LiLuSiCO6 (space group R3) was studied in r2SCAN (remark: doubtful: the cell and its end members may not have kept one structure), where its energy of mixing from LiLuC2O6 and LiLuSi2O6 in the R-3 structure equals 108.0 meV/atom.